Calculated properties

* a-InGaZnO (In:Ga:Zn = 2:1:3), In atom (neighbours O at 2.15, 2.18, 2.20 and 2.21 Å; H at 1.74 Å; nearest metal Zn at 3.00 Å; 1.74 Å from the defect) at an O vacancy holding two H (charge 0; as two H on metals; the missing O was bonded to 4 In; nearest metals In at 2.2 Å, In at 2.3 Å, In at 2.4 Å, In at 2.8 Å and Zn at 3.0 Å): HSE06 ΔSCF on r2SCAN geometries (remark: not checked against measurements; a learned potential made the glass) core-level In 3d binding-energy shift (relative to its element's mean in the defect-free film) -0.03 eV